Computed values

| Formula | Symmetry | System | Theory | Remark | Result |
|---|---|---|---|---|---|
| wurtzite GaN | P63mc | N on Ga's site, charge +2, Cs symmetry | PBEsol at r2SCAN's lattice | - | smallest bond length r(N–N) in the defect center 1.314 Å |
| monoclinic HfO2 | P21/c | N on O's site next to N on O's site, charge +4, at a 3-fold site of O, C1 symmetry | PBEsol at r2SCAN's lattice | - | N-N bond distance at the defect site 1.130 Å |
| bare Ir(111) | - | N atom (bonded to N, and to Ir of the surface) of intact adsorbed N2, coverage 0.98 per nm² | r2SCAN+rVV10 | - | N–N bond length 1.11 Å; distance from adsorbate N to the bonded surface Ir atom 1.92 Å; height h above the top non-H atom of the adsorbate-free slab 2.1 Å |
| indium gallium zinc oxide (InGaZnO₄) | P2/m, #10 | N-on-O substitution next to a N-on-O substitution, Ga and Zn ordered in rows, charge +3, C1 symmetry | PBEsol at r2SCAN's lattice | further local modes may be missing | N-N bond distance at the defect site 1.181 Å |